Computed values

When Sc4RuCo in I422 (at 4 GPa) is calculated with r²SCAN, the bulk modulus B0 is 110 GPa.